| compound | space group | system | method | remark | result | experiment |
|---|---|---|---|---|---|---|
| trigonal TiCs2F6 | P-3m1 | cell parameters taken from Tl2TiF6 | PET-MAD-S 1.6 (machine-learned potential) | - | second-order elastic constant C44 29.91 GPa; Poisson's ratio νH in the Hill approximation 0.308; vL (polycrystal) 4.312 km/s; transverse wave speed cT in a polycrystalline solid 2.270 km/s; Debye temperature (elastic) 299.5 K | - |
| trigonal WZrN | P3m1 | - | DFT-PBE | - | bulk resistivity × MFP, directional mean 13.53 10⁻¹⁶ Ω m²; (ρλ)_ab 13.94 10⁻¹⁶ Ω m²; bulk resistivity × MFP, c direction 12.78 10⁻¹⁶ Ω m²; Poisson's ratio νH in the Hill approximation 0.283; vL (polycrystal) 5.838 km/s; transverse wave speed cT in a polycrystalline solid 3.209 km/s | - |
| hexagonal Nb2TaC3 | P-6m2 | - | DFT-PBE | - | second-order elastic constant C33 703.2 GPa; second-order elastic constant C44 52.69 GPa | - |
| orthorhombic Pb2SnS3 | Immm | under biaxial strain of +4.5% in the (001) plane, other dimensions fixed | LAK | - | computed Eg 0.81 eV | - |
| rhombohedral CrPtO2 | R-3m | - | r2SCAN+rVV10 | not the ground state; doubtful | mean density of states in a window of roughly ±0.2 eV centred on EF 0.120 states/eV per atom | - |
| MoO2 | - | ultrathin sheet | DFT-PBEsol | - | electron affinity χ 5.67 eV | - |
| cubic Mn | Im-3m | at 9 gigapascals | DFT-PBEsol | - | mean density of states in a window of roughly ±0.2 eV centred on EF 1.948 states/eV per atom; average Fermi velocity 3.106 10⁵ m/s; electron spin polarization in an energy window around EF 28.84 %; largest atomic spin magnetic moment 0.543 Bohr magnetons | Mn (γ) at ambient pressure: ordered moment 2.4 μB (for Mn, antiferromagnetic) |
| Rb2AgSb | Cmcm | +1.6% biaxial strain in the (100) plane | DFT-PBEsol | - | maximum first-shell bond length around silver 2.684 Å; lattice strain perpendicular to the (100) planes -0.646 % | - |
| HfTiZr2S8 | I-42m | - | TASK | doubtful | me* 0.58 mₑ | - |
| monoclinic ZrSi5N8 | Pm | - | MACE-MPA-0 (machine-learned potential) | - | cell volume per atom 11.6 Å3/atom | - |
| cubic BiPtLa | F-43m | cell parameters taken from DyPtBi | DFT-PBEsol | - | vL (polycrystal) 3.994 km/s; transverse wave speed cT in a polycrystalline solid 1.948 km/s; Debye temperature (elastic) 223.9 K | - |
| Pb2SSe | - | ultrathin sheet, isotropic in-plane strain of +2% | DFT-PBEsol | - | computed minimum vertical band gap 1.370 eV | - |